Computed values

formula & symmetry & system & functional & result & observed \\
\hline
Sc3Ni3Al & Cmcm & - & isotropic Eliashberg theory in r²SCAN & superconducting temperature by isotropic Eliashberg theory in r2SCAN 0.0 K & - \\
Cd2 Fe1 O6 Sb1 & R3 & - & r2SCAN & magnetic moment 0.00 μB per atom & - \\
Heusler Co2MnGe & - & - & r2SCAN & largest atomic moment 3.17 μB; magnetisation 1.27 T; size of the spin polarisation at Fermi level 80 %; lead of parallel spins over the best other order 150 meV per magnetic atom & ordered moment = 3.61 μB (for Mn, spin moment, neutron scattering), saturation magnetisation = 1.307 T (bulk) \\
Lu2 S4 Sr1 & Pnma & - & r²SCAN+rVV10 & magnetic moment 0.00 μB per atom & - \\
MoIrSi & Pnma & - & r2SCAN & largest atomic moment 0.61 μB; magnetisation 0.00 T; size of the spin polarisation at Fermi level 0.00 %; lead of parallel spins over the best other order -10 meV per magnetic atom & - \\
PdP4 & P21/c & - & r2SCAN & formation energy -0.25 eV per atom & - \\
BiSc(BO3)2 & R-3 & - & r²SCAN+rVV10 & volume 11.3 Å³ per atom & - \\
Fe14 Si1 Ti1 & Cmmm & - & r2SCAN & formation energy -0.10 eV per atom & - \\
Gd4 O4 Se4 Ti1 & C2/m & - & Meep, on r²SCAN with the gap of HSE06 & wire-grid extinction ratio at 365 nm 6.8 dB; wire-grid transmittance at 365 nm 85 % & - \\
Ga1 O6 Tl1 Zn3 & R3m & - & r2SCAN & lattice thermal conductivity along a at 300 K by the Boltzmann equation in r2SCAN 19.76 W/(m K); lattice thermal conductivity along b at 300 K by the Boltzmann equation in r2SCAN 19.76 W/(m K); lattice thermal conductivity along c at 300 K by the Boltzmann equation in r2SCAN 10.01 W/(m K); free path beyond which half of the heat is carried at 300 K by the Boltzmann equation in r2SCAN 96.9 nm; mean lattice thermal conductivity with one isotope of each element at 300 K by the Boltzmann equation in r2SCAN 16.90 W/(m K); share of the heat-carrying phonons' scattering that is by four-phonon collisions at 300 K by the Boltzmann equation in r2SCAN 7.8 % & - \\
CuBe2GaSe4 & I-42m & - & Boltzmann equation in r²SCAN & share of the lattice thermal conductivity that is tunnelling between modes at 300 K by the Boltzmann equation in r2SCAN 0.67 %; ratio of the best direction's lattice thermal conductivity to the worst's at 300 K by the Boltzmann equation in r2SCAN 1.16; lattice thermal conductivity in its worst direction at 300 K by the Boltzmann equation in r2SCAN 15.29 W/(m K); mean width of the phonons, as a share of their frequency, at 300 K by the Boltzmann equation in r2SCAN 0.88 %; mean lattice thermal conductivity at 300 K by the Boltzmann equation in r2SCAN 16.93 W/(m K) & - \\
ordered CuIn0.5Al0.5SeS & P1 & - & DD-RSH-CAM with spin-orbit coupling & calculated band gap 2.29 eV & - \\
Ca1 Sb2 Te4 & R-3m & - & strained cells' stresses (r²SCAN+rVV10) & longitudinal modulus, as AMSET was given it 59 GPa & - \\
ZrAuGa & P-6m2 & - & r2SCAN & ratio of the second-greatest to the greatest of the three principal plasma energies 1; share of sunlight that a flat surface absorbs 48 %; transmittance of daylight through a film 10 nm thick 16 %; plasmonic quality −ε1/ε2 at 633 nm 0.00; reflectance at 633 nm 54 %; contrast of the reflectance between polarisations at 633 nm 12 points & - \\
Dy2 Mn1 O6 Pd1 & P21/c & - & Boltzmann equation in r²SCAN+U & share of the lattice thermal conductivity that is tunnelling between modes in r2SCAN+U at 300 K 7.27 %; mean width of the phonons, as a share of their frequency, in r2SCAN+U at 300 K 2.1 % & - \\
Bi1 Se2 Y4 & Cmcm & - & r2SCAN & density 6.30 g/cm³; energy above competing phases 20 meV/atom; cohesive energy 4.86 eV/atom; states at Fermi level 0.45 per eV per atom & - \\
ordered Cd0.5Zn0.5Te & R3m & - & r²SCAN+rVV10 & density 5.70 g/cm³; energy above competing phases 21 meV/atom; cohesive energy 2.49 eV/atom & - \\
Ge1 Na1 Zn1 & Imm2 & - & r2SCAN & volume 19.3 Å³ per atom & - \\
Fe3 Ga1 Pt4 & P4/mmm & - & r2SCAN & formation energy -0.41 eV per atom & - \\
As1 Cu1 Ga2 Te2 & I-4m2 & - & phonons at Γ and the response to a field (r²SCAN+rVV10) & static permittivity, as AMSET was given it 14.1; polar phonon's effective energy 28 meV & - \\
Be2 Te3 Zn1 & Imm2 & - & HSE06 & calculated least direct gap 2.94 eV & - \\
As1 N2 Th2 & P-3m1 & - & r2SCAN & plasma energy in r2SCAN 2.56 eV; resistivity at 300 K of a square wire 8 nm wide in r2SCAN 203.0 μΩ cm; phonon-limited resistivity at 77 K by Ziman's formula 51.95 μΩ cm; Drude lifetime of the electrons at 300 K in r2SCAN 3.3 fs; rise of the phonon-limited resistivity with temperature at 300 K in r2SCAN 0.342 % per K; ratio of the highest to the lowest resistivity by direction in r2SCAN 2.53 & - \\
Ag2HgSnTe4 & I-4 & (101) surface & r²SCAN+rVV10 & surface energy 0.35 J/m² & - \\
Cd3MnTe4 & Pmm2 & - & r²SCAN+rVV10 & calculated band gap 1.58 eV & - \\
C3 Ga2 Ta5 & R-3m & - & r2SCAN & volume 13.5 Å³ per atom & - \\
Cu4 Mn1 S4 & I-42m & - & r2SCAN & magnetic moment 0.33 μB per atom & - \\
C9 Zr10 & C2/c & - & r2SCAN & ratio of the second-greatest to the greatest of the three principal plasma energies 0.83; share of sunlight that a flat surface absorbs 52 %; transmittance of daylight through a film 200 nm thick 0.00 %; plasmonic quality −ε1/ε2 at 555 nm 0.00; reflectance at 555 nm 43 %; contrast of the reflectance between polarisations at 555 nm 1 points & - \\
Hg2 Se4 Sn1 & I-4 & - & Boltzmann equation in r²SCAN+rVV10 & share of the lattice thermal conductivity that is tunnelling between modes at 300 K by the Boltzmann equation in r2SCAN 7.34 %; ratio of the best direction's lattice thermal conductivity to the worst's at 300 K by the Boltzmann equation in r2SCAN 1.37; lattice thermal conductivity in its worst direction at 300 K by the Boltzmann equation in r2SCAN 0.79 W/(m K); mean width of the phonons, as a share of their frequency, at 300 K by the Boltzmann equation in r2SCAN 4.31 %; mean lattice thermal conductivity in r2SCAN with dispersion forces at 300 K 0.981 W/(m K) & - \\
potassium lanthanum sulfide (KLaS2) & R-3m & - & r²SCAN+rVV10 & magnetic moment 0.00 μB per atom & - \\
chalcopyrite cadmium silicon phosphide & - & - & G0W0 from r²SCAN & electrons' onset of fast impact ionisation by G0W0 5.25 eV; calculated band gap by G0W0, as the ionisation rates use it 2.13 eV; holes' onset of fast impact ionisation by G0W0 4.6 eV; lifetime of electrons 15 eV above the conduction bottom by G0W0 0.50 fs & band gap = 2.2 eV \\
X1-gadolinium oxyorthosilicate & - & - & HSE06, on the structure from r²SCAN, of the electrons alone, at long wavelengths & birefringence 0.041; refractive index 1.863 & refractive index = 1.85 \\
Bi4 S2 Se1 & R-3m & - & Meep, on r²SCAN+D4 & wire-grid extinction ratio at 248 nm 21.6 dB; wire-grid transmittance at 248 nm 53 % & - \\